Calculated properties

DFT (r2SCAN) gives Ti2NiRu (space group P4/mmm) a calculated electronic band gap of 0.00 eV. r2SCAN+rVV10 gives K₄H₃Cl (space group Cmmm) a calculated electronic band gap of 4.08 eV. hybrid DFT (HSE06) predicts that SrCe4S8 (space group C2/m) has a calculated electronic band gap of 1.11 eV. hybrid DFT (HSE06) gives PmBiO₂Br₂ (space group P4mm) (remark: 4f levels left out) a calculated electronic band gap of 3.18 eV. hybrid DFT (HSE06) predicts that half-Heusler yttrium platinum bismuthide has a calculated electronic band gap of 0.00 eV. hybrid DFT (HSE06) gives CaMnZnH₆ (space group P6₃/mmc) a calculated electronic band gap of 1.55 eV. r2SCAN+rVV10 predicts that C₁₂H₁₆Cl₂N₄O₅ (space group P1̄) has a calculated electronic band gap of 2.86 eV. hybrid DFT (HSE06) predicts that K₂CdGeSe₄ (space group I4̄) has a calculated electronic band gap of 2.49 eV. hybrid DFT (HSE06) gives Rb3BeCl5 (space group I4/mcm) a calculated electronic band gap of 6.62 eV. r2SCAN+U predicts that CuFe3(PO4)4 (space group Pm) has a calculated electronic band gap of 0.43 eV. DFT (r2SCAN) gives SrPt₄Sb₆ (space group C2/c) a calculated electronic band gap of 0.00 eV. hybrid DFT (HSE06) predicts that Cs₃AgHg₂F₉ (space group P3̄m1) has a calculated electronic band gap of 0.00 eV.